DFT results

1. NaSnCl₃ (sodium tin chloride) in Cmc2₁, orthorhombic: M08-HX calculated E_g 5.4 eV
2. ordered Hf₀.₂₅Ti₀.₇₅GaSb in I4mm, tetragonal: HSE06 hybrid DFT calculated E_g 0.0 eV